Calculated properties

compound, system, theory, remark, initial-state O 1s binding-energy shift (relative to its element's mean in the defect-free film) [eV], initial-state O 1s binding-energy shift (relative to the same atom without the defect) [eV]
underdense amorphous InGaZnO4 of density 5.53 g/cm³, "O atom (bonded to 1 In and 3 Zn; 3.70 Å from the defect) at an O vacancy holding one H (charge -1; as H on metal; the missing O was bonded to 2 In and 1 Ga; nearest metals In at 1.9 Å, Ga at 1.9 Å, In at 2.1 Å, Zn at 3.9 Å and Zn at 3.9 Å)", r²SCAN, "not checked against measurements; a learned potential made the glass; metals trap two of the electrons, and in HSE06 such forms are almost never as stable as charge +1; without the cell's charged background, about 0.2 eV higher per unit of positive charge; with the core hole its sign may differ", 0.05, -0.03